With DFT (r2SCAN), we obtain for a scandium dopant on a magnesium site in MgPt$_{3}$O$_{6}$ [Cmmm, #65] (1 of 4 replaced) a cell spin magnetic moment of 1 μB and a largest on-site spin moment of 0.075 μB.

Calculations on Ni substituting for W in 2H-WTe2 [P63/mmc] (1 in 8) with r²SCAN+rVV10 (remark: doubtful: the moment doesn't fit the electron count, so bands are partly filled on this k-mesh) yield a cell spin magnetic moment of 1.111 μB and a largest on-site spin moment of 0.454 μB.

Calculations on a phosphorus dopant on a selenium site (next to 4 In) in MgMnIn$_{4}$Se$_{8}$ [R3m, #160] (1 of 16 replaced) with hybrid DFT (HSE06) (remark: not the ground state) yield a cell spin magnetic moment of 9 μB and a largest on-site spin moment of 4.485 μB.

Calculations on a neutral Te vacancy (site 2 of 2) in Pb8S3SeTe4 [R-3m] (32-atom cell) with DFT (r2SCAN) yield a cell spin magnetic moment of 0.000 μB and a largest on-site spin moment of 0.000 μB.

Calculations on an iridium dopant on a tungsten site in tungsten trioxide (WO$_{3}$) [P4/nmm, #129] (1 of 8 replaced) with DFT (PBEsol) (remark: doubtful: the moment doesn't fit the electron count, so bands are partly filled on this k-mesh) yield a cell spin magnetic moment of 1.445 μB and a largest on-site spin moment of 0.564 μB.

Calculations on a cadmium dopant on an indium site (next to 4 As) in In$_{3}$Ga$_{4}$P$_{3}$As$_{4}$ [R3m, #160] (1 of 9 replaced) with DFT (PBEsol) (remark: doubtful: it relaxed to a cell whose proportions differ from the given one's by over 8%) yield a cell spin magnetic moment of 0.247 μB and a largest on-site spin moment of 0.024 μB.

Calculations on a neutral O vacancy (next to 1 Bi, 1 Ir and 1 Sc) in Sc2IrBiO8 [Cmmm] (24-atom cell) with DFT (r2SCAN) (remark: not the ground state; doubtful) yield a cell spin magnetic moment of 4 μB.

Calculations on a neutral vacancy on the cobalt sublattice (site 1 of 2) in IrCo$_{6}$Pt [P$\bar{6}$m2, #187] (periodic cell with 24 atoms) with HSEsol (remark: doubtful: the cells may be in different spin or electronic states, so their differences needn't come from the stated change) yield a cell spin magnetic moment of 38.65 μB.

Calculations on a cadmium dopant on a gallium site in BaGaTaO$_{5}$ [C2/c, #15] (1 of 4 replaced) with DFT (PBEsol) yield a cell spin magnetic moment of 1 μB and a largest on-site spin moment of 0.142 μB.

With DFT (PBEsol), we obtain for a neutral vacancy on the barium sublattice in Ba$_{2}$ZnO$_{2}$Cl$_{2}$ [C2/m, #12] (periodic cell with 28 atoms) a cell spin magnetic moment of 2 μB and a largest on-site spin moment of 0.361 μB.

Calculations on a neutral vacancy on the molybdenum sublattice in thallium aluminum molybdate (TlAlMo$_{2}$O$_{8}$) [P$\bar{3}$m1, #164] (periodic cell with 36 atoms) with DFT (PBEsol) yield a cell spin magnetic moment of 6 μB and a largest on-site spin moment of 1.421 μB.

Calculations on a selenium dopant on a boron site in magnesium boron nitride (Mg$_{3}$BN$_{3}$) [P6$_{3}$/mmc, #194] (1 of 8 replaced) with DFT (PBEsol) yield a cell spin magnetic moment of 1 μB and a largest on-site spin moment of 0.171 μB.

With SOGGA11, we obtain for a bromine dopant on an oxygen site in NiAs-type barium oxide [P6$_{3}$/mmc, #194] (6.25% Br substitution) (remark: doubtful) a cell spin magnetic moment of 0.259 μB and a largest on-site spin moment of 0.005 μB.

With DFT (r2SCAN), we obtain for neutral interstitial silicon in SnSi$_{5}$Ge$_{6}$ [P2, #3] (periodic cell with 24 atoms) (remark: doubtful) a cell spin magnetic moment of 0.327 μB and a largest on-site spin moment of 0.022 μB.

With DFT (r2SCAN), we obtain for a neutral vacancy on the potassium sublattice in K$_{2}$NaRhH$_{6}$ [P$\bar{3}$m1, #164] (periodic cell with 30 atoms) a cell spin magnetic moment of 1 μB and a largest on-site spin moment of 0.124 μB.

With WC, we obtain for an arsenic dopant on an oxygen site (2-fold site) in zinc tungstate (ZnWO$_{4}$) [P2/c, #13] (1 of 16 replaced) a cell spin magnetic moment of 1 μB and a largest on-site spin moment of 0.575 μB.

With optB88-vdW, we obtain for a tantalum dopant on a chromium site in chromium pentafluoride (CrF$_{5}$) [Pbcm, #57] (1 of 4 replaced) a cell spin magnetic moment of 3 μB and a largest on-site spin moment of 0.932 μB.

Calculations on a bromine dopant on an oxygen site (site 1 of 3) in silica (SiO$_{2}$) [C2/c, #15] (4.17% Br substitution) with r²SCAN+rVV10 yield a cell spin magnetic moment of 1 μB and a largest on-site spin moment of 0.136 μB.

Calculations on a neutral vacancy on the niobium sublattice in NaBa$_{3}$NbO$_{6}$ [R$\bar{3}$c, #167] (periodic cell with 44 atoms) with DFT (PBEsol) yield a cell spin magnetic moment of 5 μB and a largest on-site spin moment of 0.606 μB.

Calculations on Cu substituting for Zn in CdZnI4 [P-4m2] (1 in 4) with DSH (remark: doubtful) yield a cell spin magnetic moment of 1 μB and a largest on-site spin moment of 0.170 μB.

Calculations on a scandium dopant on a zinc site in kesterite-type copper zinc germanium sulfide (1 of 5 replaced) with DFT (r2SCAN) yield a cell spin magnetic moment of 0.919 μB and a largest on-site spin moment of 0.238 μB.

With hybrid DFT (HSE06), we obtain for an iron dopant on a silver site (6-fold site) in Ag$_{4}$TeO$_{4}$S [P2$_{1}$3, #198] (1 of 16 replaced) a cell spin magnetic moment of 3 μB and a largest on-site spin moment of 3.512 μB.

With PBEsol+U, we obtain for a germanium dopant on an arsenic site in Zn$_{2}$Si$_{2}$P$_{3}$As [C2, #5] (1 of 4 replaced) (remark: doubtful) a cell spin magnetic moment of 0.071 μB and a largest on-site spin moment of 0.018 μB.

With BEEF-vdW, we obtain for a manganese dopant on a copper site in Cu$_{6}$SnWSe$_{8}$ [F$\bar{4}$3m, #216] (1 of 24 replaced) a cell spin magnetic moment of 4 μB and a largest on-site spin moment of 3.721 μB.

Calculations on a gallium dopant on a zinc site in zinc-blende ZnTe (3.7% Ga substitution) with DFT (LDA) (remark: doubtful) yield a cell spin magnetic moment of 0.398 μB and a largest on-site spin moment of 0.097 μB.

With DFT (LDA), we obtain for a neutral vacancy on the potassium sublattice (8-fold site) in K$_{4}$PbF$_{6}$ [R$\bar{3}$c, #167] (periodic cell with 44 atoms) a cell spin magnetic moment of 1 μB.

With DFT (r2SCAN), we obtain for a neutral vacancy on the fluorine sublattice (site 1 of 2) in KBaVF$_{6}$ [P3m1, #156] (periodic cell with 27 atoms) a cell spin magnetic moment of 7 μB and a largest on-site spin moment of 2.009 μB.

With DFT (PBEsol), we obtain for P substituting for Se (next to 4 Mg) in Mg2HgZn2Se5 [I-4m2] (1 in 25) (remark: doubtful) a cell spin magnetic moment of 0.353 μB and a largest on-site spin moment of 0.093 μB.

With DFT (r2SCAN), we obtain for an indium dopant on a tungsten site in wolframite-type magnesium tungstate [P2/c, #13] (1 of 4 replaced) a cell spin magnetic moment of 3 μB and a largest on-site spin moment of 0.796 μB.

With WC, we obtain for a platinum dopant on a magnesium site in bridgmanite (magnesium metasilicate) (1 of 8 replaced) a cell spin magnetic moment of 2 μB and a largest on-site spin moment of 1.283 μB.

Calculations on a neutral Cl vacancy in Rb2PdBr4Cl2 [I4/mmm] (36-atom cell) with DFT (r2SCAN) yield a cell spin magnetic moment of 1 μB and a largest on-site spin moment of 0.497 μB.

With r²SCAN+rVV10, we obtain for a nitrogen dopant on an oxygen site (5-fold site) in strontium titanate (SrTiO$_{3}$) [Imma, #74] (16.7% N substitution) a cell spin magnetic moment of 1 μB and a largest on-site spin moment of 0.561 μB.